With HSE06 on r2SCAN+rVV10 geometries, we obtain for a bilayer of α-In2Se3-type Ga2S3 (fourfold side down) in AbBcA BaAcB stacking (sites lettered from the bottom, anions in capitals) (remark: not checked against measurements) a VBM energy at 0.31 of the Γ→M path referenced to the vacuum level above of -7.507 eV, a projected weight of the highest-energy valence band state on layer 1 from the bottom of 0.00 %, a projected weight of the highest-energy valence band state on layer 2 from the bottom of 100 %, an EC(M) − E_vac,top of -6.382 eV, a fraction of the CBM state localized on layer 1 from the bottom of 99 % and a fraction of the CBM state localized on layer 2 from the bottom of 1 %.
With HSE06 on r2SCAN+rVV10 geometries, we obtain for a 4-layer MoSe₂ nanosheet in an AbA-BcB-CaC-BcB arrangement (sites lettered from the bottom, anions in capitals) (remark: not checked against measurements) a VBM at Γ relative to the vacuum level above of -5.424 eV, a projected weight of the highest-energy valence band state on layer 1 from the bottom of 6 %, a projected weight of the highest-energy valence band state on layer 2 from the bottom of 34 %, a projected weight of the highest-energy valence band state on layer 3 from the bottom of 48 %, a projected weight of the highest-energy valence band state on layer 4 from the bottom of 12 % and a CBM at 0.56 of Γ→K vs. vacuum (top surface) of -3.878 eV.
Calculations on a bilayer of MoSSe (S-Mo-Se from the bottom) in AbA BaB stacking (sites lettered from the bottom, anions in capitals) with optB86b-vdW (remark: not checked against measurements) yield a VBM relative to the vacuum level above of -4.693 eV and an E_CBM w.r.t. the vacuum above the top surface of -3.787 eV.
Calculations on untwisted double-layer WSe₂ with staggered AbA BcB stacking order (at -4% biaxial strain, sites lettered from the bottom, anions in capitals) with DFT-LDA (remark: not checked against measurements) yield a VBM relative to the vacuum level above of -5.235 eV and an E_CBM w.r.t. the vacuum above the top surface of -4.068 eV.